Computed values

Q: What does rVV10 give for a neutral Va_Te center (site 2 of 4) in tantalum vanadium telluride (TaV3Te8) (P-6m2, hexagonal) (36-atom simulation cell, with respect to the elemental phases)?
A: The E_form is 1.35 eV.

Task: estimate the r2SCAN+D3(BJ) result for a neutral Vac_Ga center (site 3 of 5) in indium gallium selenide (In3Ga5Se8) (P3m1, trigonal) (64-atom simulation cell, with respect to the elemental phases).
Answer: E_form 2.50 eV